Simulation summary

## tetragonal C4 Hf1 P1 Ta4 in I4/mmm, No. 139
DFT-PBEsol results
volume: 12 Å³/atom

## orthorhombic rubidium mercury aluminum telluride RbHg2AlTe4 in I222, No. 23
vdW-DF-cx results
hole mass (harmonic mean over directions): 1.016 m_e